- baddeleyite (zirconia), H_i-Al_Zr complex, charge -1, spin 1/2, about C1 symmetry, nucleus: Zr with 7 O at 2.03 to 2.31 Å, 3.92 Å from the atom with the most spin: HSE06 (remark: hardly checked against measurements for such a metal; this charge is never the stable one; much of the isotropic part may be the PAW potential's error; the isotropic part is numerically unsure by about 3 MHz; the orbital term is left out, and may be large; the isotropic part lacks core polarization) ⁹¹Zr isotropic hyperfine coupling constant 6.16 MHz